α-cristobalite SiO2(101) with 2.4 OSiMe3 and 2.4 OH per nm², band of the Si-O stretch of OH bonded to Si (mixed with the motion of the slab's own bonds; 4 modes per cell), 1.6 nm² cell
functional: rev-vdW-DF2
remark: not checked against measurements; one of several forms of this termination
infrared intensity per cell for polarization perpendicular to the surface: 27 km/mol

otherwise H-passivated Si(001)-(2×1) surface, band of the antisymmetric stretch of H bonded to B and Si (mixed with the symmetric stretch of H bonded to B and Si; one mode per cell) at the reacting site after the step B2H6(g) → BH3* + BH3(g) (at the two atoms of one dimer (bare Si and bare Ge)), 2.4 nm² cell
functional: PBEsol
remark: not checked against measurements; the product may have lower forms
infrared intensity per cell for polarization perpendicular to the surface: 6.4 km/mol

β-Si3N4(0001) surface terminated with 6.0 NH2 and 6.0 NH per nm², band of the N-H stretch of hydrogen-bonded NH bonded to two Si (2 modes per cell) at the reacting site after the step N-H* + SiMe2(NMe2)2 → N-SiMe(NMe2)2* + CH4, 1.5 nm² cell
functional: r²SCAN+rVV10
remark: not checked against measurements; the product may have lower forms
infrared intensity per cell for polarization perpendicular to the surface: 41 km/mol

Ge(100)-(2×1)-H phase with all dimers doubly occupied as H–Ge–Ge–H, band of the rock of CH2 bonded to C and N (mixed with the rock of CH3 bonded to C; the lower in wavenumber of 2 such; 2 modes per cell) at the reacting site after the step Ge-H* + Hf(NEtMe)4 → Ge-Hf(NEtMe)3* + HNEtMe, 1.3 nm² cell
functional: PBEsol
remark: not checked against measurements; the product may have lower forms; rough, from few k-points
per-cell infrared absorption intensity summed over x and y in the surface plane: 2.0 km/mol